Calculated properties

Formula; Symmetry; System; Theory; Remark; Result
a-InZnO (In:Zn = 1:5); -; "O atom (bonded to 2 In and 2 Zn; 2.93 Å from the defect) at an O vacancy holding one H (charge +1; as H on metal; the missing O was bonded to 4 Zn; nearest metals Zn at 1.9 Å, Zn at 2.0 Å, Zn at 2.0 Å, Zn at 2.6 Å and In at 3.0 Å)"; DFT (r2SCAN); "such values missed their lab check; a learned potential made the glass; the sign means little, as η is near 1"; "quadrupole coupling C_Q of ¹⁷O 2.71 MHz; field-gradient asymmetry η 0.92"
boron nitride; No. 186; wurtzite structure, in shear on (10-10) along [-12-10], other stresses relaxed; RPBE; the same calculation in r2SCAN missed its lab check; ideal shear strength (first peak of the true stress) 66.6 GPa
bare RuAl(110); -; ordered monolayer of the alkyne C14H26 (R-C≡CH → RCC* + ½ H2, R = dodecyl), 3.19 molecules per nm², 2 per cell; optB88-vdW on rev-vdW-DF2 geometries; "not checked against measurements; r2SCAN+rVV10's magnetism here may be an artefact; noisy by about 0.05 eV"; work function of the uncoated surface 4.92 eV
gallium nitride; -; interstitial W atom (W_i), charge 0; DFT (r2SCAN); metastable, as the same atoms form a lower defect; "Bader charge of N (one atom 4.2 Å from the defect's centre) -1.61 e; Bader charge of N (one atom 4.3 Å from the defect's centre) -1.61 e"